Brittle cleavage along a (111) sheet of Cr solutes occupying Cu lattice sites in Cu [Fm$\bar{3}$m] (4.52 Cr per nm² or 1 per 4 primitive cells of the plane, neutral cell, cut between atomic planes 2.06 Å apart) was studied in r2SCAN meta-GGA, where its maximum local magnetic moment at a rigid opening of 0.25 Å equals 3.28 μB, its maximum local magnetic moment at a rigid opening of 0.45 Å equals 3.32 μB, its maximum local magnetic moment at a rigid opening of 0.5 Å equals 3.33 μB, its maximum local magnetic moment at a rigid opening of 0.65 Å equals 3.35 μB, its maximum local magnetic moment at a rigid opening of 0.9 Å equals 3.37 μB and its maximum local magnetic moment at a rigid opening of 1.4 Å equals 3.39 μB.